formula & symmetry & method & remark & ΔHf [eV per atom] & experiment \\
\hline
rhombohedral CoNiTi2O6 & R3, No. 146 & GGA-PBEsol & - & -2.10 & - \\
orthorhombic LiTi2O4 & Imm2, No. 44 & MACE-MPA-0 (machine-learned potential) & - & -2.95 & - \\
monoclinic ordered HfMo0.5W0.5O5 & Cm, No. 8 & GGA-PBEsol & - & -2.65 & - \\
tetragonal ordered Mo0.5W1.5Pt3Au3 & I4mm, No. 107 & r²SCAN & doubtful: it includes the strain energy of another functional's geometry & 0.39 & - \\
orthorhombic InAl2P3 & Imm2, No. 44 & DFT-LDA & doubtful: it includes the strain energy of another functional's geometry & -0.49 & - \\
rhombohedral GaAl6N7 & R3m, No. 160 & SevenNet-0 (machine-learned potential) & - & -1.31 & - \\
jadeite (NaAlSi2O6) & C2/c & PBEsol+D3(BJ) & doubtful: it includes the strain energy of another functional's geometry & -2.82 & formation enthalpy -3030.9 kJ/mol (jadeite, 298 K) \\
monoclinic Li6AsPO8 & Pm, No. 6 & r²SCAN & - & -2.34 & - \\
tetragonal HfZrGeTiO8 & I-4, No. 82 & DFT-LDA & - & -3.26 & - \\
tetragonal ThCo2As2 & P4/nmm, No. 129 & DFT-LDA & doubtful: it includes the strain energy of another functional's geometry & -0.90 & - \\
Ta3MoW2N6 & P3 & GGA-PBEsol & - & -0.86 & - \\
Ti3NbCN3 & Cm & GGA-PBEsol & - & -1.55 & - \\
rock-salt PbSe & Fm-3m & PET-MAD-S 1.6 (machine-learned potential) & - & -0.69 & formation enthalpy -102.9 kJ/mol (298 K) \\
zinc-blende AlAs & F-43m & revTPSS & doubtful: it includes the strain energy of another functional's geometry & -0.45 & formation enthalpy -28 kcal/mol \\
monoclinic Cd5HgS3Te3 & Pm, No. 6 & revPBE+D3(BJ) & - & -0.40 & - \\
hexagonal PdNiSi & P-62m, No. 189 & MACE-MPA-0 (machine-learned potential) & - & -0.62 & - \\